{"formula": "low-density a-InGaZnO₄ model with ρ = 5.24 g·cm⁻³", "case": "O atom (bonded to 3 In; 3.45 Å from the defect) at an O vacancy holding one H (charge -1; as H on metal; the missing O was bonded to 1 In and 2 Zn; nearest metals Zn at 1.9 Å, In at 2.4 Å, Zn at 2.8 Å, Ga at 3.2 Å and Ga at 3.4 Å)", "xc": "r2SCAN meta-GGA", "remark": "not checked against measurements; a learned potential made the glass; metals trap two of the electrons, and in HSE06 such forms are almost never as stable as charge +1; without the cell's charged background, about 0.2 eV higher per unit of positive charge; with the core hole its sign may differ", "initial-state ΔBE(O 1s) vs. the O mean in the defect-free film [eV]": -0.30, "initial-state chemical shift of the O 1s XPS binding energy from the same atom's defect-free value [eV]": 0.19}